DFT results

clean Pt(111), ordered monolayer of the phosphonic acid C8H19O3P (R-PO(OH)2 → RPO3H* + ½ H2, R = octyl), molecular coverage 5 nm⁻², 1 per periodic cell / optB88-vdW on rev-vdW-DF2 geometries (remark: not checked against measurements; includes a rearrangement of the surface) / average reaction energy per adsorbate (uncoated surface and gas as reference, negative = favourable) -1.81 eV
the aqueous cleavage of the Si-C bond of SiF3-CF3 (a cluster model of a low-k film, as made or after a plasma) by F⁻, 3 further explicit waters, etchant at 1 mol/L, associative path / LC-ωPBE-D3(BJ)/SMD//B3LYP-D4 (remark: this method missed its lab check; the change with temperature is unreliable) / decadic logarithm of the Eyring–Polanyi rate per bond in s⁻¹ at 80 °C with etchant at 1 mol dm⁻³ -5.3
divanadium nitride (P-31m), C at an interstitial site (C_i), p(CH4) = p(H2) = 1 bar, assuming no compound formation / PBEsol on rescaled r2SCAN geometries (remark: not checked against measurements; the lowest interstitial has a host atom off its site, which may take a high barrier to reach; in the undisturbed crystal it would dissolve less, bind to vacancies more strongly and perhaps move faster; beyond the dilute limit, so only a formal value) / common logarithm of the equilibrium C-to-host atom ratio in solid solution at 400 °C -1.3 / common logarithm of the equilibrium C-to-host atom ratio in solid solution at 800 °C 1.3
titanium nitride (Fm-3m), Cu adatom on the (100) surface, surface: vicinal (501) (no reconstruction), step-edge direction: [010], terrace width: 10.5 Å, coverage: 1 Cu per 8.4 Å of step, adsorption site: step, coordination: 1 Ti (step edge) + 1 Ti (step foot) / PBEsol (remark: not checked against measurements; on a coarse k-mesh; may be a saddle) / energy relative to the most stable step site 0.60 eV